1. O vacancy (V_O) in an MIM stack of amorphous SiO<sub>2</sub> with TaN(001) electrodes, 4.0 more O atoms/nm², 2-fold Si-coordinated site in a-SiO<sub>2</sub>, 8.0 Å from the electrode's outermost plane at interface 2, 8.0×10¹³ cm⁻²: HSE06 (remark: one site in one model; in the electrode's N vacancy, the O ends in a void beside the site; not checked against measurements) scavenging energy for moving this site's O to an interstitial site inside the electrode (negative = favourable) 4.53 eV, energy to transfer this site's O onto an already vacant N site of the electrode (negative if energetically favourable) 4.20 eV